Compound	Space group	Theory	Theoretical energy gap [eV]
GeZrO4	Pmn21	HSE06@PBE	3.8